First-principles data

PBEsol on r2SCAN+rVV10 geometries run on freestanding (100)-oriented Hf0.5Zr0.5O2 thin film 6 cation layers thick, cut from the ferroelectric orthorhombic Pca2_1 phase, polar axis c, Hf and Zr in alternate planes, 1×2 cell, bare, doped with 1 La for Hf and 1 interstitial H per 51 Å² cell, dopants in the middle layers (remark: not checked against measurements; its sign can depend on which middle layer the dopants took) finished: doping-induced shift in the vacuum-level offset (high-E_vac side minus low-E_vac side, as assigned before doping) = -0.18 eV